Calculated properties

TiO$_2$(101) (anatase, clean surface), ordered monolayer of the thiol C12H26S (R-SH → RS* + H*, R = dodecyl, H* on a surface anion), 5.17 molecules per nm², 2 per cell by rev-vdW-DF2 (remark: this kind of calculation missed its lab check; such tilts were far too large; protons moved, so the layer isn't quite the equation's product) → mean tilt of the tails from the surface normal 30.5 degrees